Computed values

r²SCAN predicts that a titanium substitutional on aluminum adjacent to a carbon substitutional on nitrogen in wurtzite AlN (space group No. 186) (charge -1, Cs symmetry, atom: the defect's C, with 3 Al and 1 Ti as neighbours) has a highest local vibrational mode (LVM) frequency with only this atom allowed to move of 772 cm⁻¹, an Einstein wavenumber along the intermediate principal axis (all other atoms fixed) of 754 cm⁻¹ and a lowest vibrational wavenumber from the single-atom partial Hessian (all other atoms frozen) of 698 cm⁻¹.

r²SCAN predicts that a chlorine substitutional on carbon in 4H-SiC (4H polytype, charge 0, Cs symmetry, atom: the defect's Cl, with 4 Si as neighbours) has a highest local vibrational mode (LVM) frequency with only this atom allowed to move of 299 cm⁻¹, an Einstein wavenumber along the intermediate principal axis (all other atoms fixed) of 285 cm⁻¹ and a lowest vibrational wavenumber from the single-atom partial Hessian (all other atoms frozen) of 239 cm⁻¹.

r²SCAN predicts that a beryllium interstitial adjacent to an iron substitutional on gallium in hexagonal GaN (charge 0, Cs symmetry, atom: the defect's Be, with 2 N, 1 Fe and 1 Ga as neighbours) has a highest local vibrational mode (LVM) frequency with only this atom allowed to move of 840 cm⁻¹, an Einstein wavenumber along the intermediate principal axis (all other atoms fixed) of 677 cm⁻¹ and a lowest vibrational wavenumber from the single-atom partial Hessian (all other atoms frozen) of 354 cm⁻¹.

r²SCAN predicts that a hydrogen interstitial adjacent to a carbon interstitial in cubic diamond (C) (charge 0, Cs symmetry, atom: the defect's H, with 1 C as neighbours) has a highest local vibrational mode (LVM) frequency with only this atom allowed to move of 3682 cm⁻¹, an Einstein wavenumber along the intermediate principal axis (all other atoms fixed) of 1780 cm⁻¹ and a lowest vibrational wavenumber from the single-atom partial Hessian (all other atoms frozen) of 1691 cm⁻¹.

r²SCAN gives an oxygen interstitial adjacent to a titanium substitutional on hafnium in polar orthorhombic HfO2 (space group No. 29) (charge +2, at a 3-fold site of O, C1 symmetry, atom: the defect's O with the longer distance to its nearest O, with 1 O and 3 Hf as neighbours) a highest local vibrational mode (LVM) frequency with only this atom allowed to move of 687 cm⁻¹, an Einstein wavenumber along the intermediate principal axis (all other atoms fixed) of 462 cm⁻¹ and a lowest vibrational wavenumber from the single-atom partial Hessian (all other atoms frozen) of 388 cm⁻¹.

r²SCAN gives a lithium interstitial adjacent to a carbon substitutional on arsenic in zinc-blende GaAs (charge 0, C3v symmetry, atom: the defect's C, with 4 Ga and 1 Li as neighbours) a highest local vibrational mode (LVM) frequency with only this atom allowed to move of 527 cm⁻¹, an Einstein wavenumber along the intermediate principal axis (all other atoms fixed) of 506 cm⁻¹ and a lowest vibrational wavenumber from the single-atom partial Hessian (all other atoms frozen) of 505 cm⁻¹.

RPBE at r2SCAN's lattice gives a sulfur substitutional on oxygen adjacent to a beryllium substitutional on gallium in monoclinic Ga2O3 (charge -1, at a 4-fold site of Ga and a 3-fold site of O, Cs symmetry, atom: the defect's Be, with 3 O and 1 S as neighbours) a highest local vibrational mode (LVM) frequency with only this atom allowed to move of 731 cm⁻¹.